Compound  Space group  Method  Shortest Pb nearest-neighbor distance [Å]
PbAs  No. 12  r²SCAN+rVV10  2.776